Computed values

Crystal	System	Method	Remark	Result
TMS-silylated amorphous SiO<sub>2</sub> with 2.1 O-SiMe3 and 2.1 OH per nm²	C atom (in C11H20O2; bonded to H and 2 C) of reacted 2,2,6,6-tetramethyl-3,5-heptanedione (enol) (turned into C12H23O2 (with CH3 from the slab, on Si)), coverage 0.69 per nm²	HSE06 ΔSCF on r²SCAN+rVV10 geometries	not checked against measurements; one small patch, and a learned potential made the glass; the surface is metastable, as it has a lower form; other products may be lower	core-level C 1s binding-energy shift (relative to C bonded to H and 2 C in gaseous Hthd) -1.28 eV
intermediate in the aqueous cleavage of the Ge-O bond of Ge(GeH3)2(OH)-OGeH3 (a cluster model of germanium's native oxide) by OH⁻	3 further explicit waters, etchant at 1 mol/L, associative path; at this point: adduct	ωB97M-V/SMD//B3LYP-D4	-	Ge-O Wiberg bond order (bond to the leaving group) 0.43; intrinsic atomic orbital charge on the central Ge 0.94 e; intrinsic atomic orbital charge on the leaving O -0.92 e
bare monoclinic HfO2(001)	etch step PF3(g) → F (on 2 Hf) + PF2 (on 1 Hf and 1 O), with the surface's Hf-O parted (PF3 breaking its P-F bond), 1.06 nm² cell	HSE06-D3(BJ)//r²SCAN+rVV10	not checked against measurements; the surface is metastable, as it has a lower form	activation barrier (from the adsorbed state) 0.05 eV; transition-state energy (relative to the separated reactants) -0.71 eV; reverse barrier 2.51 eV; overall barrier (largest rise from any state to a later one) 0.05 eV
amorphous InGaZnO_x (In/Ga/Zn molar ratio 1/2/1)	Zn atom (bonded to 5 O; 3.62 Å from the defect) at an O vacancy with one H 3.9 Å away (charge -1; as H on metal; the missing O was bonded to 1 In, 2 Ga and 1 Zn; the metals nearest to the vacant site are Ga at 1.8 Å, In at 2.0 Å, In at 2.2 Å, Zn at 2.5 Å and In at 3.2 Å)	HSE06 on r²SCAN geometries	such values missed their lab check; a learned potential made the glass; the structure isn't a minimum in HSE06; metals trap two of the electrons, and in HSE06 such forms are almost never as stable as charge +1	quadrupole coupling C_Q of ⁶⁷Zn 18.9 MHz
cubic BAs	substitutional molybdenum on the boron site (MoB), neutral, 1 unpaired electron	r²SCAN	rough, as its electronic state depends on the k-points	on-site force constant of Mo (softest direction) 23.1 eV/Å²; on-site force constant of Mo (intermediate direction) 23.7 eV/Å²; on-site force constant of Mo (stiffest direction) 23.8 eV/Å²
the reaction Ni(tmeda)Cl2* → Ni(CH3N(CH2)CH2CH2N(CH3)CH3)Cl2* + H* on Ni/Si-terminated NiSi(111) precovered with 2.6 N(CH3)2 per nm²	1.54 nm² cell, tmeda: tetramethylethylenediamine	harmonic transition-state theory on optB88-vdW//rev-vdW-DF2	the same calculation in rev-vdW-DF2 missed its lab check on clean surfaces' barriers; the barrier may be too low, as DFT didn't follow the whole path; may be too fast, as any rise to the separated fragments isn't counted	log10 of the reaction probability per collision from the gas (300 °C, if the layer doesn't block it) -4.6
the reaction CH3OH* + O* → CH3O* + OH* on Ru(10-15) precovered with 8.9 O per nm²	1.35 nm² cell	RPBE//rev-vdW-DF2	the layer rearranges into a higher form than its reference, and a lower one may exist; the search may have missed a lower arrangement of the layer; the top lies below the separated reactants or products	reverse activation barrier from the separately adsorbed products 0.25 eV; energy of the transition state less that on the clean surface, both relative to the gas 0.73 eV
bare Si(111), with adatoms and rest atoms (2×2)	one impact of a neutral 25 eV Ar atom, incident along the normal, on a line that passes 1.28 Å from Si 1.3 Å below the top and 1.35 Å from Si 1.8 Å below the top, slab at 0 K	r²SCAN molecular dynamics	not checked against measurements; not converged with the k-mesh; one trajectory, not a mean	number of the slab's bonds left broken (between the atoms that remain, after relaxing) 8; number of new bonds in the slab (between the atoms that remain, after relaxing) 9
gaseous NbBr	name: niobium monobromide	binary-encounter-Bethe (BEB) theory on G0W0 levels//ωB97X-D3(BJ)	not checked against measurements	electron-impact ionization rate coefficient (Maxwellian electrons, kT = 2 eV) 1.5e-15 m³/s; electron-impact ionization rate coefficient (Maxwellian electrons, kT = 3 eV) 7.6e-15 m³/s; electron-impact ionization rate coefficient (Maxwellian electrons, kT = 5 eV) 3.3e-14 m³/s; electron-impact ionization rate coefficient (Maxwellian electrons, kT = 10 eV) 1.2e-13 m³/s
chlorinated rutile TiO2(110), with 2.6 terminal Cl and 2.6 bridging Cl per nm²	O atom (bonded to H and C; donating an H bond to O) of intact adsorbed HCOOH, coverage 0.87 per nm²	r²SCAN on r²SCAN+rVV10 geometries	-	Bader charge of O (ground state) -1.21 e; Bader charge of O (with the core hole, counting its charge) -0.71 e; adsorbate's gain of Bader electrons with the core hole (which overstates the charge transfer) 0.22
hexagonal BN	silicon–silicon complex (SiB–SiB), at the measured lattice, charge +1, spin 1/2, about C1 symmetry, nucleus: Si with 4 N at 1.65 to 1.93 Å, part of the defect, 2.81 Å from the atom with the most spin	PBEsol on HSE06 geometries	the isotropic part lacks core polarization	isotropic ²⁹Si hyperfine coupling a 2.06 MHz; axial ²⁹Si hyperfine coupling b (A∥ = a + 2b) -0.88 MHz
Cl_i in a-Ga<sub>2</sub>O<sub>3</sub>	mean over sites	HSE	a learned potential made the glass; not checked against measurements; a lower hop is often missed; one hop doesn't show how mobile it is	lowest single-hop barrier (charge -1, Cl moves to another place) 1.80 eV